DFT results

When selenium interstitial embedded in the layer of an unsupported 2H-MoSe₂ monolayer is calculated with dielectric-dependent range-separated hybrid r²SCAN (remark: the same atoms are lower as another defect; such values missed their lab check), the (+1/+2) double donor level above the valence band is 0.18 eV, the (+1/+2) double donor level below the conduction band is 2.25 eV, the (+2/+1) transition level referenced to vacuum is -5.80 eV, the (0/+1) donor level above the valence band is 0.93 eV, the (0/+1) donor level below the conduction band is 1.50 eV and the (+1/0) transition level referenced to vacuum is -5.05 eV.
When an In atom (with a share of the trapped electrons; neighbours O at 2.07, 2.10, 2.13 and 2.15 Å; nearest metal In at 3.05 Å; 4.56 Å from the defect) at interstitial H (charge -1; as a hydroxyl; nearest metals Ga at 2.4 Å, Ga at 2.5 Å, Zn at 2.5 Å, Zn at 2.7 Å and In at 2.9 Å) in amorphous InGaZnO4 of low density (5.53 g/cm³) is calculated with DFT (r2SCAN) (remark: not checked against measurements; a learned potential made the glass; metals trap two of the electrons, and in HSE06 such forms are almost never as stable as charge +1; includes a lasting rearrangement of the glass; without the cell's charged background, about 0.2 eV higher per unit of positive charge; with the core hole its sign may differ), the initial-state In 1s core-level binding energy shift relative to the In average in the defect-free film is 0.28 eV and the In 1s BE shift (initial state only, same atom, defective minus pristine) is 0.63 eV.
When CH₃OH* ⟶ CH₂OH* + H* at the Si-terminated (011) facet of IrSi (lattice constants b < a < c) is calculated with rev-vdW-DF2, the d(C–H) at the transition state for the bond being cleaved is 1.46 angstrom, the magnitude of the imaginary vibrational wavenumber at the saddle point, slab kept rigid is 930 cm-1, the Bader charge on the adsorbate in the transition state (net) is -0.11 e and the ΔZPE‡ (forward) is -0.15 eV.
When the etch step (*O)3SiF + HF(g) → (*O)2SiF2 + *OH (HF breaking the Si-O back bond) on a-SiO₂ with 4.1 OH/nm² (initial bond lengths at one Si site: Si–F 1.59 Å, Si–O 1.60, 1.63, 1.63 Å, cell area 1.45 nm²) is calculated with r²SCAN+rVV10 (remark: not checked against measurements; one patch of a glass that a learned potential made; one site of one small amorphous model; the reference surface relaxed to a lower form; the surface is metastable, as it has a lower form), the energy of adsorption before the reaction step (negative if bound) is -0.58 eV, the reaction energy from the separated reactants to the product is -1.13 eV and the energy change of reaction from isolated reactants to product, best site found is -1.66 eV.